First-principles data

When Ir(cyclo[CCH2CH2CHCHCH2CH2CH])(EtCp) adsorbed on Ir(111) is calculated with optB88-vdW//rev-vdW-DF2 (remark: the same calculation in rev-vdW-DF2 missed its lab check), the formation energy (reference species: Ir(s), CH4(g), H2(g)) is 11.99 eV.